Computed values

Q: What does r2SCAN give for YScCTe (space group P-3m1)?
A: The interband part of Im ε(ω) at a photon energy of 0.5 eV is 4.7, the interband part of Im ε(ω) at a photon energy of 0.75 eV is 1.0, the interband part of Im ε(ω) at a photon energy of 1 eV is 5.4, the interband part of Im ε(ω) at a photon energy of 1.25 eV is 8.3, the interband part of Im ε(ω) at a photon energy of 1.5 eV is 11 and the interband part of Im ε(ω) at a photon energy of 2 eV is 11.